Compound  Symmetry  Case  Functional  Remark  Result
Cu7Mn  Fm-3m, No. 225  -  r2SCAN meta-GGA  -  net spin moment 0.00 Bohr magnetons per atom
Nb5Ba2O9  P4/mmm, No. 123  -  G₀W₀@r²SCAN  -  G0W0/r2SCAN relative band narrowing at E_F -2 %; G0W0 occupied bandwidth (r2SCAN starting point) 9.07 eV; G0W0 quasiparticle weight at the Fermi level (r2SCAN starting point) 0.65
Cd3Ag6Sb4Se9S3  R3, No. 146  -  r2SCAN meta-GGA  -  volume per atom 27.5 A^3/atom
Ti5Al4MgN10  P3m1, No. 156  -  r2SCAN meta-GGA  -  shear modulus 113 GPa; tensile modulus 293 GPa
Gd2FeOsB4  P21/m  (10-1) surface  r2SCAN meta-GGA  -  work function Φ 2.74 eV
PdNiSr2H6  Fm-3m, No. 225  -  r²SCAN, for the best-conducting or the mean polarisation  above a zero of ε1 at 2.06 eV that is too damped to count  lowest plasmon excitation energy (polarization-averaged or polarized along the best-conducting direction) 12.63 eV
Gd2CuTiO6  P21/c  -  r²SCAN+U  -  volume per atom 11.6 A^3/atom
ZnCdSbAs(111) surface  Pca21, No. 29  -  r2SCAN meta-GGA  -  specific surface energy 0.44 J/m^2